Calculated properties

O3* → O2* + O* on Ru(10-15) with 2.4 nm⁻² of preadsorbed N,N'-dimethylacetamidinate, 1.69 nm² cell, Me-amd: N,N'-dimethylacetamidinate by rev-vdW-DF2 (remark: this method missed its lab check on clean surfaces' barriers; an adsorbed state may be short-lived; it may split as it lands; no saddle, as the path falls straight to the products; a reactant or product has no intact minimum) -> energy of the proposed path's top above the separately adsorbed products 3.03 eV
Al(C2H5)2(acac)* → Al(C2H5)2* + acac* on the Al-terminated Ni2Al3(10-11) surface, acac: acetylacetonate by optB88-vdW//rev-vdW-DF2 (remark: this method puts whole depositions too far uphill) -> reaction energy (each species adsorbed separately) 0.52 eV
KTaO3 (Pm-3m), cubic perovskite structure, in tension along [100], other stresses relaxed by DFT (r2SCAN) (remark: past the first instability in r2SCAN) -> strain energy (at 1% tensile strain) 1.7 meV/atom, strain energy (at 2.5% tensile strain) 10.0 meV/atom, strain energy (at 5% tensile strain) 36.6 meV/atom, strain energy (at 7.5% tensile strain) 75.7 meV/atom, strain energy (at 10% tensile strain) 123.9 meV/atom, strain energy (at 12.5% tensile strain) 178.7 meV/atom
wurtzite ZnO, Na at the Zn position neighboring S at the O position (Na_Zn–S_O), charge 0, spin 1/2, about C3v symmetry, nucleus: O with 4 Zn at 1.96 to 1.98 Å, 3.21 Å from the atom with the most spin, mean of 3 alike by hybrid DFT (HSE06) (remark: this charge is never the stable one; the sign means little, as η is near 1) -> quadrupole coupling eQVzz/h of ¹⁷O -0.53 MHz, field-gradient asymmetry η 0.98
c-In2O3, Ga at the In position (Ga_In), most stable configuration of each charge state by HSEsol (remark: the supercell may bias an open shell's anisotropy; not checked against measurements) -> lowest principal value of the elastic dipole (positive if it expands the crystal) (charge +1, Fermi level at the valence band top) -9.8 eV, middle principal value of the elastic dipole (positive if it expands the crystal) (charge +1, Fermi level at the valence band top) -7.6 eV, highest principal value of the elastic dipole (positive if it expands the crystal) (charge +1, Fermi level at the valence band top) -4.8 eV
Mo3Si (Pm-3n, cubic), Re diffusion by exchange with a vacancy, replacing molybdenum, with a molybdenum-site vacancy as its partner by PBEsol on r2SCAN geometries (remark: not checked against measurements; activation energies built on it missed their lab check) -> migration barrier (in all three dimensions) 3.06 eV, top of the highest hop in which the guest moves (above the lowest guest-vacancy pair) 3.06 eV
single Al adatom on 1.5%-biaxially-tensile-strained monolayer WSe2 by r2SCAN+rVV10 (remark: this method missed its lab check on metal adatoms; may depend on the cell and k-mesh) -> adsorption energy from the free atom (negative if bound) -1.080 eV
Ga-site vacancy close to the Al2O3/In0.5Ga0.5As(001) interface (As-terminated substrate), 2.4 Å into the In0.5Ga0.5As from interface 2, the lower As-terminated (001) face of In0.5Ga0.5As against Al2O3, at a site bonded to 4 As, Fermi level at the VBM of In0.5Ga0.5As, against α-Ga by DFT (r2SCAN) (remark: one site in one model; the defect moves or rebonds away from this site; not converged with the cell's size; not checked against measurements) -> formation energy (charge +3) 2.03 eV, formation energy (charge +2) 2.42 eV, formation energy (charge -1) 2.59 eV
borophosphosilicate glass with three B and two P to 14 Si (modelled as Si28B6P4O75), reaction P-O + HCl → P-Cl + H-O of one molecule with one P-O bond, at one 1.58 Å bond picked for a low product, with the attacked P bonded to 4 O, and the leaving O to 1 P and 1 Si at an angle of 122° to the bond by PBE0-D3(BJ) on r2SCAN+rVV10 geometries (remark: the glass is a bond-switching model) -> calculated gap of the cell at Γ (before the molecule comes) 7.63 eV
amorphous InGaZnO_x (In/Ga/Zn molar ratio 10/1/1), In atom (bonded to 6 O; 3.68 Å from the defect) at an O vacancy holding one H (charge -1; as H on metal; the missing O was bonded to 3 In; nearest metals In at 1.8 Å, In at 2.2 Å, In at 2.2 Å, In at 2.9 Å and In at 3.6 Å) by DFT (r2SCAN) (remark: such values missed their lab check, which had only other elements; a learned potential made the glass; it may ionize in a larger cell; metals trap two of the electrons, and in HSE06 such forms are almost never as stable as charge +1) -> quadrupole coupling C_Q of ¹¹⁵In -226 MHz, field-gradient asymmetry η 0.46
N_O with an additional F near the a-SiO2/a-InGaZnO4 interface, model 2, 3.5 Å from interface 1 on the amorphous InGaZnO4 side by TASK (remark: one site in one model; a metastable level in HSE06; includes a wider rearrangement of the stack; its depth differs with its charge; the same calculation in HSE06 missed its lab check) -> transition level above valence band of amorphous InGaZnO4 (0/-1) 1.07 eV
CH2/NiSi2(111) (Si termination, CH3 precoverage 3.5 nm⁻²), A = 1.15 nm² by RPBE//rev-vdW-DF2 (remark: the same calculation in rev-vdW-DF2 missed its lab check on clean surfaces) -> formation energy (against CH4(g) and H2(g)) 1.49 eV, change in adsorption energy from the clean surface (positive if weaker) 0.03 eV
Sc-substituted Pbca HfO2 (antipolar orthorhombic), Sc/(all cations) = 12.5%, compensating O vacancy site fraction = 3.12%, 0% biaxial strain relative to the polar phase's (001) plane, lowest-energy orientation for this phase, one Hf28Sc4O62 SQS cell by HSE06 on r2SCAN+rVV10 geometries (remark: not checked against measurements) -> highest filled level relative to the polar Pca21 film's (aligned at the anions) -0.09 eV, lowest empty level relative to the polar Pca21 film's (aligned at the anions) -0.13 eV
an O vacancy in amorphous In-Ga-Zn oxide (In:Ga:Zn = 3:2:1), 32 sampled sites that can trap electrons, Fermi level at the conduction band minimum by DD-PBE0 (remark: a learned potential made the glass; not checked against measurements) -> share of sites whose stable charge is 0 59 %, share of sites whose stable charge is +2 41 %
amorphous Ga-Zn mixed oxide with a molar Ga-to-Zn ratio of 1:1, O atom (neighbours Ga at 1.84 Å (which has 4 O), Ga at 1.85 Å (4 O), Zn at 1.93 Å (4 O); 3.76 Å from the defect) at an O vacancy (charge +2; the missing O was bonded to 2 Ga and 1 Zn; nearest metals Ga at 1.9 Å, Zn at 2.0 Å, Ga at 2.7 Å, Ga at 3.3 Å and Zn at 3.4 Å) by LAK on r2SCAN geometries (remark: such values missed their lab check; a learned potential made the glass) -> quadrupole coupling C_Q of ¹⁷O 3.79 MHz, field-gradient asymmetry η 0.08
amorphous Ga-Zn mixed oxide with a molar Ga-to-Zn ratio of 1:5, H atom (of a hydroxyl; nearest O at 0.991 and 1.77 Å; its O has Zn at 1.92 Å (which has 4 O), Zn at 1.95 Å (4 O)) at interstitial H (charge +1; as a hydroxyl; nearest metals Zn at 2.5 Å, Zn at 2.5 Å, Zn at 2.6 Å, Zn at 2.8 Å and Zn at 2.9 Å) by HSE06 on r2SCAN geometries (remark: such values missed their lab check, which had only other elements; a learned potential made the glass; includes a lasting rearrangement of the glass) -> quadrupole coupling C_Q of ²H 0.216 MHz, field-gradient asymmetry η 0.06